* La8(CN2)11I2 (C2/m): r2SCAN+rVV10 formation energy per atom -1.00 eV atom⁻¹
* NaLiP2O6 (P1): HSE06 hybrid DFT formation energy per atom -2.33 eV atom⁻¹
* rhombohedral Mg4ZnS5 (#166): r2SCAN+rVV10 magnetic moment 0.00 μB per atom
* hexagonal NbNi2Be3 (#191): r2SCAN meta-GGA K0 190 GPa